Calculated properties

When Hf2TiN (Cmmm, orthorhombic) is calculated with HSE06 hybrid DFT, the lowest zone-center optical phonon frequency (negative if imaginary) is 97.67 cm^-1.
When Rb2CaZnF6 (Fm-3m) is calculated with DFT (PBEsol), the lowest zone-center optical phonon frequency (negative if imaginary) is 58.65 cm^-1, the average ε_∞ is 2.346, the mean long-wavelength refractive index is 1.532 and the optical birefringence (extraordinary minus ordinary) is 0.000.
When NaZr2PTe2 (R-3m) is calculated with HSE06 hybrid DFT, the lowest zone-center optical phonon frequency (negative if imaginary) is 78.82 cm^-1.
When delta-AuSn (P63/mmc) is calculated with r2SCAN meta-GGA, the lowest zone-center optical phonon frequency (negative if imaginary) is 48.96 cm^-1, the phonon-limited basal-plane resistivity at 300 K is 10.78 μΩ·cm, the ρ_ph(300 K) along c is 14.86 μΩ·cm, the λ is 0.541 and the electron mean free path at 300 K is 9.765 nm. Measurements on it find a resistivity of 10 μΩ cm (nickel arsenide structure, 298 K, approximate).